Computed values

At the r2SCAN level, an O atom (bonded to 3 In; to 3 In and 1 Ga without the defect; 2.53 Å from the defect) at an O vacancy (charge +2; the missing O was bonded to 2 In and 2 Zn; nearest metals Zn at 2.1 Å, In at 2.3 Å, In at 2.4 Å, Zn at 2.6 Å and Ga at 3.2 Å) in amorphous form of InGaZnO4 (remark: such values missed their lab check; a learned potential made the glass) shows a nuclear quadrupole coupling constant C_Q of ¹⁷O of 4.16 MHz and a quadrupolar asymmetry parameter ηQ of 0.67.